Calculated properties

* AgZn2MnS4 (I-42m), Al substituting for Zn, 1 in 8: r2SCAN lattice constant a 5.401 Å, lattice constant c 11.34 Å, mean distance from the doped site to its 4 nearest neighbours 2.274 Å, change in volume per atom 0.515 %